Simulation summary

According to optB88-vdW, Sn substituting for In in PdZnIn4 (P4/mmm) (1 in 16) has a DOS near EF (about ±0.4 eV) of 0.348 states/eV per atom. According to PBEsol+U, the (010) surface of Bi2 Fe1 O6 Sn1 (#14) (t_film = 9.0 Å) (remark: doubtful: it includes the strain energy of another functional's geometry) has a specific surface energy of 0.97 J/m2. According to LDA+U, the (110) surface of Ge1 O4 V1 (#109) (t_film = 6.6 Å) has a maximum spin magnetic moment on a single atom of 1.060 μ_B. According to MACE-MPA-0 (machine-learned potential), the (100) surface of In1 Se3 Y1 (#11) (t_film = 7.0 Å) has a specific surface energy of 0.16 J/m2.